{"formula": "monoclinic Ni2Ru2CoRh", "sg": "Cm", "xc": "HSE06", "remark": "doubtful: it includes the strain energy of another functional's geometry", "excess enthalpy over a mechanical mixture of Amm2 RhCo3Ni2 and Amm2 RhRu3Ni2 [meV atom⁻¹]": -73.47}